How well do first-principles methods describe P4S7 (P21/c)?

### Formation energy
| source | value | notes |
|---|---|---|
| r2SCAN+rVV10 | -0.223 eV/atom | calculated |
| expt. | -257.4 kJ/mol, or -0.2425 eV/atom | formation enthalpy, 298 K |
| expt. | -323.3 kJ/mol, or -0.3046 eV/atom | formation enthalpy, 298 K |

### Density
| source | value | notes |
|---|---|---|
| r2SCAN+rVV10 | 2.21 g/cm³ | calculated |
| expt. | 2.19 g/cm³ | monoclinic, 290 K |
| expt. | 2.2 g/cm³ | - |